Simulation summary

| Compound | Space group | Case | Method | Result |
|---|---|---|---|---|
| hexagonal Ca4Mg3H14 (calcium magnesium hydride) | P-62m | - | r2SCAN | bulk modulus B0 50 GPa |
| tetragonal MnPd5Sb (manganese palladium antimonide) | P4/mmm | - | r2SCAN | shear elastic modulus 54 GPa; Young's modulus E 146 GPa |
| tetragonal MgHg4S5 (magnesium mercury sulfide) | I-4m2 | H_i defect | the study of a defect (r²SCAN+rVV10, against HSE06's band edges) | defect formation energy at mid-gap under the most favorable growth conditions 0.56 eV |
| α-germanium selenide | Pnma | - | HSE06+D3 | total magnetic moment per atom 0.00 μ_B/atom |
| rhombohedral Ti5In2C3 (titanium indium carbide) | R-3m | (01-18) face | r2SCAN | surface energy σ 2.06 J/m2 |
| orthorhombic Y2AlSi2 (yttrium aluminum silicide) | Immm | - | r2SCAN | ρ 4.26 g/cm3; E_coh per atom 5.01 eV atom⁻¹; total density of states (TDOS) at EF 0.466 per eV per atom |
| β-strontium disilicide | - | (213) face | r2SCAN | surface energy σ 0.69 J/m2 |
| wolframite nickel tungstate | - | (010) face, on: cation, u: Ni 0 W 0 | r²SCAN+U with 0 eV on Ni and 0 eV on W | adsorption energy of H2O at a cation site -0.99 eV; adsorption energy of NH3 at a cation site -1.26 eV; ΔΔE_ads(H2O − NH3) at a metal/metalloid ion site 0.26 eV |
| orthorhombic ZrNbB2 (zirconium niobium boride) | Amm2 | - | r2SCAN | ρ 6.86 g/cm3; energy relative to competing phases 46 meV per atom; E_coh per atom 6.91 eV atom⁻¹; total density of states (TDOS) at EF 0.35 per eV per atom |
| tetragonal V-Cu-Al compound VCuAl2 | P4/mmm | (102) face | r²SCAN+rVV10 | surface energy σ 1.49 J/m2 |
| rhombohedral Sr-Ir-Zn compound Sr2IrZn | R3m | - | rev-vdW-DF2 | total magnetic moment per atom 0.00 μ_B/atom |
| Heusler Ni2NbGa | Fm-3m | (111) surface, no spin | r2SCAN | electron work function 4.84 eV |
| Co7SnB16O32 | C2 | - | r²SCAN+U, without spin-orbit coupling, at 300 K | electron DOS mass 13.11 m_0; m*_DOS,h 8.95 m_0 |
| hexagonal Nb3GaC2 (niobium gallium carbide) | P6_3/mmc | - | r2SCAN | equilibrium crystal shape (ECS) elongation 1.25; flatness of the equilibrium crystal shape 1; percentage area of the main crystallographic form in the equilibrium habit 44 %; average surface energy of the equilibrium crystal shape 2.225 J/m2; formation energy ΔEf for a 5 nm crystallite -0.401 eV atom⁻¹; ECS sphericity 0.92 |
| orthorhombic lanthanum tritelluride | Cmcm | - | vdW-DF-cx | ΔHf -1.11 eV atom⁻¹ |
| monoclinic lead sesquioxide | P2_1/c | (10-2) face | r2SCAN | surface energy σ 0.48 J/m2 |
| hexagonal Ba-Au-Ga compound BaAuGa | P6_3/mmc | - | LDA | ρ 8.55 g/cm3; energy relative to competing phases 69 meV per atom; total density of states (TDOS) at EF 0.70 per eV per atom |
| V4Ge2C | P-62m | - | r2SCAN | ΔHf -0.40 eV atom⁻¹ |
| tetragonal La5BiTe4 (lanthanum bismuth telluride) | I4/mmm | - | r²SCAN+rVV10 | cell volume per atom 34.2 Å3/atom |
| orthorhombic Ru-Rh compound Ru3Rh5 | Pmm2 | - | r2SCAN | cell volume per atom 13.6 Å3/atom |
| orthorhombic ZrMoN2 (zirconium molybdenum nitride) | Pnma | - | r²SCANh | calculated band gap 0.00 eV |
| monoclinic NaYZnWO6 | P2_1 | - | r2SCAN | ΔHf -2.62 eV atom⁻¹ |
| CaVO2 | R-3m | (10-14) surface | the study of adsorption in HSE06 (starting from r²SCAN's structures) | H2O adsorption energy (HSE06) -0.64 eV; NH3 adsorption energy (HSE06) -0.54 eV; ΔEad(H2O) − ΔEad(NH3) from hybrid DFT (HSE06) -0.10 eV |
| orthorhombic Ti2Si3 (titanium silicide) | Pmmn | - | r2SCAN | ρ 4.14 g/cm3; energy relative to competing phases 7 meV per atom; E_coh per atom 5.31 eV atom⁻¹; total density of states (TDOS) at EF 0.37 per eV per atom |